DFT results

[transition-state theory on r2SCAN+rVV10] amorphous SiC:H dielectric whose H atomic fraction is 42% (represented by Si40C44H60), reaction Si-C + HBr → Si-Br + H-C of one molecule with one Si-C bond, at one 1.88 Å bond picked as typical, with the attacked Si bonded to 4 C, and the leaving C to 2 H and 2 Si at angles of 107°, 108° and 111° to the bond (remark: not checked against measurements; the glass is a bond-switching model; a higher saddle may lie on the way; no tunnelling or back reaction): log₁₀ A (pre-exponential factor A in s⁻¹, with zero-point correction, 25 °C) = 10.9, intrinsic rate constant at 400 °C with the molecule in place at the bond (log10 of the value in s⁻¹) = -5.6, log10 of the number of reactions per bond per second at 400 °C when equilibrated with the gas at 1 bar = -11.0, log₁₀ A (pre-exponential factor A in s⁻¹, with zero-point correction, 400 °C) = 11.9, intrinsic rate constant at 900 °C with the molecule in place at the bond (log10 of the value in s⁻¹) = 2.1, log10 of the number of reactions per bond per second at 900 °C when equilibrated with the gas at 1 bar = -4.0
[rev-vdW-DF2] NH adsorbed on Al-terminated D023-ZrAl3(110): sum of net atomic Bader charges over the adsorbate = -1.55 e, work function change upon adsorption at one adsorbate per 1.47 nm² = -0.10 eV, highest harmonic vibrational frequency of the adsorbate = 3417 cm⁻¹
[B3LYP-D4/C-PCM] first intermediate formed when aqueous HF cleaves the Si-N bond of the silicon nitride model cluster SiF3-N(SiH3)2, 6 further explicit waters, etchant at 1 mol/L, associative path; at this point: adduct: interatomic distance r(Si-N) for the bond to the departing group = 1.727 Å
[PBEsol] interfacial diffusion of S at the Cu(111)/α-Al2O3(0001) coincidence interface with Al termination, matched at 13:4 surface cells, rotated by 13.9°, Al2O3 strained by -4.2% and -4.2% (remark: the same calculation in r2SCAN missed its lab check; an idealized interface; metastable, as the host can rebuild around the defect; the cell's two interfaces act on each other across the thin layer): segregation energy relative to the most stable site in bulk Cu (negative = favourable) = -1.02 eV
[harmonic transition-state theory on RPBE//rev-vdW-DF2] dissociation of adsorbed Hf(CH3) into adsorbed Hf and adsorbed CH3 on Si-terminated HfSi(210) (axes b < c < a): log10 of the forward rate coefficient in s⁻¹ at 200 °C = -2.1, log10 of the forward rate coefficient in s⁻¹ at 300 °C = 0.5, log10 of the forward rate coefficient in s⁻¹ at 400 °C = 2.4, 300 °C reverse rate constant per site at unit coverages, log10(k/s⁻¹) = 11.5
[HSE06 on r2SCAN geometries] a-In–Ga–Zn–O with cation ratio In:Ga:Zn = 2:3:1, In atom (bonded to 4 O; to 5 O without the defect; 2.72 Å from the defect) at an O vacancy (charge 0; the missing O was bonded to 2 In and 2 Ga; nearest metals Ga at 1.7 Å, In at 1.9 Å, Ga at 2.6 Å, In at 2.7 Å and Ga at 3.6 Å) (remark: such values missed their lab check, which had only other elements; a learned potential made the glass): ¹¹⁵In quadrupolar coupling constant C_Q = 292 MHz
[r2SCAN] VN in P-6m2, Mn on N's site (remark: not checked against measurements): solution energy of Mn relative to bulk Mn and N2 = 7.64 eV
[HISS] B1 MgO, Pd at the Mg position (Pd_Mg), net spin 0 μB at charge +2 and 1 μB at charge +1 (remark: this method missed its lab check): trap level E_t − E_v (2+/1+) = 2.11 eV, trap depth E_c − E_t (2+/1+) = 5.70 eV
[r2SCAN] a-In–Ga–Zn–O with cation ratio In:Ga:Zn = 1:3:2, H atom (neighbours In at 1.73 Å (which has 5 O), In at 2.03 Å (5 O), Ga at 2.16 Å (5 O); nearest O at 2.41 and 2.46 Å) at an O vacancy with one H 4.2 Å away (charge 0; as H on metal; the missing O was bonded to 2 In and 1 Ga; the metals nearest to the vacant site are Ga at 1.9 Å, Zn at 1.9 Å, Zn at 2.3 Å, In at 3.1 Å and Ga at 3.8 Å) (remark: a learned potential made the glass; this form is never the stable one in HSE06): s-like net spin within the atom's PAW radius = 0.002 electrons
[TASK on r2SCAN+rVV10 geometries] 2H-WSe2 (P63/mmc) doped on the Se site to Cl/(Cl + Se) = 6.25% (2.0×10²¹ cm⁻³), bulk layered crystal, periodic array of neutral dopants, at the undoped r2SCAN+rVV10 lattice, no spin-orbit coupling (remark: the same calculation in HSE06 missed its lab check): calculated carrier-induced bandgap shift at matched electron density (undoped host, uniform neutralising background) = -0.019 eV
[rev-vdW-DF2] HfHCpN adsorbed on Hf/N-terminated HfN(100): minimum adsorbate–surface Hf–N distance = 2.21 Å, shortest bond from adsorbate Hf to surface Hf = 3.01 Å, minimum adsorbate–surface H–Hf distance = 2.02 Å, minimum adsorbate–surface N–Hf distance = 1.97 Å, largest Hf-C bond length inside the adsorbate = 2.63 Å, longest C–C bond in the adsorbed species = 1.44 Å
[PBEsol] Ru in P6_3/mmc, random distribution of Pd on the Ru sublattice, 12.0 per 100 lattice sites: closest Pd···Pd contact = 2.64 Å, shortest Pd–Ru distance = 2.60 Å, closest Ru···Ru contact = 2.54 Å
[RPBE//rev-vdW-DF2] dissociation of surface-bound SiHN(C(CH3)(NCH3))(CH3) into surface-bound N,N'-dimethylacetamidinate (Me-amd) and SiH on Ni/Si-terminated NiSi(010) (axes b < a < c), Me-amd: N,N'-dimethylacetamidinate: forward barrier E_a,fwd, referenced to the adsorbed reactant = 0.34 eV
[r2SCAN+rVV10] β-Si3N4(0001) with F and NH coverages of 6.0 and 6.0 nm⁻², etch step (*N)2(*NH)SiF + HCl(g) → (*N)(*NH)SiClF + *NH (HCl breaking the Si-N back bond (to *N)), 1.50 nm² cell (remark: the saddle covers only a later part of the step): Si-Cl distance at the transition state (a bond that the reaction forms) = 2.13 Å, N-H distance at the transition state (a bond that the reaction forms) = 1.02 Å, chlorine–hydrogen separation in the transition state for the bond that breaks = 3.83 Å, silicon–nitrogen separation in the transition state for the bond that breaks = 2.48 Å
[RPBE on r2SCAN geometries] palladium silicide (Pd2Si) in P-62m, Pt at the Pd position (Pt_Pd), the lowest of the inequivalent sites, rich limits set by the pure elements or spontaneous vacancies, ignoring other compounds (remark: not checked against measurements): defect formation energy of dissolved Pt, Pd-rich chemical potentials, bulk Pt reference = -0.12 eV, defect formation energy of dissolved Pt, Si-rich chemical potentials, bulk Pt reference = -1.12 eV
[LAK on r2SCAN geometries] amorphous In-Ga mixed oxide with a molar In-to-Ga ratio of 1:1, Ga atom (bonded to 4 O; 3.99 Å from the defect) at interstitial H (charge -1; as H on metal; nearest metals In at 1.8 Å, In at 2.0 Å, Ga at 3.1 Å, Ga at 3.5 Å and Ga at 3.7 Å) (remark: such values missed their lab check; a learned potential made the glass; usually not the lowest form at this charge; the sign means little, as η is near 1): C_Q(⁷¹Ga) = 10.5 MHz